DFT results

Within DFT (r2SCAN), Cu2GaPdSc4 [R-3m] (under biaxial strain of -0.5% in the (11-20) plane) is found to have a density of states N(E) averaged over approximately EF ± 0.2 eV of 0.669 states/eV per atom, an elastic strain energy of 0.533 meV atom⁻¹ and a mean in-plane stress (negative in compression) of -0.890 GPa.
C2Nb2SiTa2 [R3m] was studied in vdW-DF3-opt1, where its density of states N(E) averaged over approximately EF ± 0.2 eV equals 0.614 states/eV per atom.